Crystal; Space group; Theory; Remark; Formation energy [eV/atom]
LiCuGa2O4; No. 187; WC; -; -1.63
BaTe3; C2/m; r2SCAN; -; -1.00
AgGaSeTe; No. 24; PBEsol; -; -0.31
Ca2WSeO8; No. 82; revTPSS; doubtful: it includes the strain energy of another functional's geometry; -2.10